Calculations on Cd4HgSeTe4 in Imm2, #44 with Stillinger-Weber (force field) yield a bulk modulus of 44 GPa.
Calculations on Mn3Co in I4/mmm, #139 with MEAM (force field) yield a bulk modulus of 155 GPa.